near-interface C dangling bond (3 × Si back bonds) with OH added, SiO2 on polar 4H-SiC faces, 0.9 Å into the 4H-SiC from interface 2, the C face, (000-1), of 4H-SiC against SiO2 by HSE06 (remark: one site in one model; the site was built around H, so may be tight; a lower structure may be missing; its depth differs with its charge; not checked against measurements) => passivation reaction energy (negative if exothermic) exchanging atoms with O2 molecules and H2 molecules (Fermi level at mid-gap of 4H-SiC) -2.28 eV, passivation reaction energy (negative if exothermic) from H2O, releasing 1/2 H2 (Fermi level at mid-gap of 4H-SiC) 0.34 eV
regular Si-Si bond with added OH near the interface of SiO2 on Si(001) (model 2), 1.9 Å into the Si from interface 1 by r2SCAN (remark: one site in one model; a lower structure may be missing; not checked against measurements) => passivation reaction energy (negative if exothermic) exchanging atoms with O2 molecules and H2 molecules (Fermi level at mid-gap of Si) -3.40 eV, passivation reaction energy (negative if exothermic) from H2O, releasing 1/2 H2 (Fermi level at mid-gap of Si) -0.91 eV